{"formula": "lanthanum silver oxysulfide (LaAgOS)", "sg": "#67", "case": "on the lattice of LaAuOS", "xc": "r2SCAN", "lowest optical phonon at the zone centre (negative if imaginary) [cm⁻¹]": 20.52}
{"formula": "Al5N3P2", "sg": "#160", "xc": "PET-MAD-S 1.6 (machine-learned potential)", "lowest optical phonon at the zone centre (negative if imaginary) [cm⁻¹]": 77.63}
{"formula": "Cd2La3In", "sg": "#123", "xc": "SevenNet-0 (machine-learned potential)", "lowest optical phonon at the zone centre (negative if imaginary) [cm⁻¹]": 34.74}
{"formula": "thorium oxide (ThO2)", "sg": "#225", "case": "at 6 GPa", "xc": "r2SCAN", "lowest optical phonon at the zone centre (negative if imaginary) [cm⁻¹]": 296.1, "mean lattice thermal conductivity at 300 K [W/(m K)]": 22.64, "mean lattice thermal conductivity at 300 K with a single isotope of each element [W/(m K)]": 22.66, "measured": "ThO2 (cubic, Fm-3m) at ambient pressure: thermal conductivity 10 W/(m K) (ceramic, 293 K)"}
{"formula": "Ca6PtAg", "sg": "Amm2", "case": "+0.75% uniaxial strain along [010]", "xc": "r2SCAN", "lowest optical phonon at the zone centre (negative if imaginary) [cm⁻¹]": 56.58}
{"formula": "K2CdSnS4", "sg": "I-42m", "case": "at 3 GPa", "xc": "PBEsol", "lowest optical phonon at the zone centre (negative if imaginary) [cm⁻¹]": 69.48, "mean electronic relative permittivity": 5.589, "long-wavelength refractive index (mean over directions)": 2.364, "birefringence (extraordinary less ordinary index)": 0.315}
{"formula": "LaNiAuGa", "sg": "#160", "xc": "PBEsol", "lowest optical phonon at the zone centre (negative if imaginary) [cm⁻¹]": 91.66}
{"formula": "Hf3SnH", "sg": "#221", "xc": "HSE06", "lowest optical phonon at the zone centre (negative if imaginary) [cm⁻¹]": 118.4}
{"formula": "CsCl3", "sg": "#166", "case": "on the lattice of CsBr3", "xc": "r2SCAN", "lowest optical phonon at the zone centre (negative if imaginary) [cm⁻¹]": 11.59, "mean electronic relative permittivity": 2.740, "long-wavelength refractive index (mean over directions)": 1.655, "birefringence (extraordinary less ordinary index)": 0.509}
{"formula": "LiMgTlO3", "sg": "#44", "xc": "PBEsol", "lowest optical phonon at the zone centre (negative if imaginary) [cm⁻¹]": 120.2, "mean electronic relative permittivity": 5.374, "mean lattice thermal conductivity at 300 K [W/(m K)]": 5.713, "mean lattice thermal conductivity at 300 K with a single isotope of each element [W/(m K)]": 5.727, "long-wavelength refractive index (mean over directions)": 2.318}
{"formula": "Hf3PtSe8", "sg": "#164", "xc": "HSE06+D3(BJ)", "lowest optical phonon at the zone centre (negative if imaginary) [cm⁻¹]": 20.25}
{"formula": "FeNi2Cu", "sg": "P4/mmm", "case": "on the lattice of FePd2Cu", "xc": "PBEsol", "lowest optical phonon at the zone centre (negative if imaginary) [cm⁻¹]": 105.8}
{"formula": "Al2Tl2SSe3", "sg": "P3m1", "case": "-3% biaxial strain in the (0001) plane, other dimensions held", "xc": "r2SCAN", "lowest optical phonon at the zone centre (negative if imaginary) [cm⁻¹]": 33.37}
{"formula": "Mg7S2Se3Te2", "sg": "#160", "case": "+2% biaxial strain in the (0001) plane", "xc": "r2SCAN", "lowest optical phonon at the zone centre (negative if imaginary) [cm⁻¹]": 26.55}
{"formula": "In4AlGaN4Sb2", "sg": "#1", "xc": "MACE-MPA-0 (machine-learned potential)", "lowest optical phonon at the zone centre (negative if imaginary) [cm⁻¹]": 27.63}
{"formula": "HgInAlTe4", "sg": "#82", "xc": "r2SCAN", "lowest optical phonon at the zone centre (negative if imaginary) [cm⁻¹]": 39.77, "mean lattice thermal conductivity at 300 K [W/(m K)]": 1.701, "lattice thermal conductivity across the c axis at 300 K [W/(m K)]": 1.669, "lattice thermal conductivity along the c axis at 300 K [W/(m K)]": 1.765, "mean lattice thermal conductivity at 300 K with a single isotope of each element [W/(m K)]": 1.712}
{"formula": "ScAgCuCd", "sg": "#216", "xc": "r2SCAN", "lowest optical phonon at the zone centre (negative if imaginary) [cm⁻¹]": 97.43}
{"formula": "AgCuInGaTe4", "sg": "I-4", "xc": "r2SCAN", "lowest optical phonon at the zone centre (negative if imaginary) [cm⁻¹]": 40.26}
{"formula": "HfNb3C4", "sg": "#221", "xc": "PBEsol", "lowest optical phonon at the zone centre (negative if imaginary) [cm⁻¹]": 185.1, "electron-phonon coupling constant λ": 0.718, "electrons' mean free path at 300 K [nm]": 4.733}
{"formula": "HfPt2In", "sg": "P4/mmm", "xc": "SOGGA", "lowest optical phonon at the zone centre (negative if imaginary) [cm⁻¹]": 65.34}
{"formula": "BeAg2GeTe4", "sg": "#121", "xc": "PBEsol", "lowest optical phonon at the zone centre (negative if imaginary) [cm⁻¹]": 37.12}
{"formula": "Hg3Zn4Se7", "sg": "I-4m2", "xc": "PBEsol", "lowest optical phonon at the zone centre (negative if imaginary) [cm⁻¹]": 21.41, "mean lattice thermal conductivity at 300 K [W/(m K)]": 2.200, "lattice thermal conductivity across the c axis at 300 K [W/(m K)]": 2.636, "mean lattice thermal conductivity at 300 K with a single isotope of each element [W/(m K)]": 2.223}
{"formula": "Y2MgAl", "sg": "#123", "xc": "HSE06", "lowest optical phonon at the zone centre (negative if imaginary) [cm⁻¹]": 113.7}
{"formula": "Ca2CO4", "sg": "#62", "xc": "r²SCAN+D3(BJ)", "lowest optical phonon at the zone centre (negative if imaginary) [cm⁻¹]": 58.78, "mean electronic relative permittivity": 2.987, "long-wavelength refractive index (mean over directions)": 1.728}